First-principles data

r²SCAN run on TaSi3C4 (space group P3m1), uniaxial strain ∥ [11-20]: -3% finished: mean lateral strain ε_lat = 0.487 %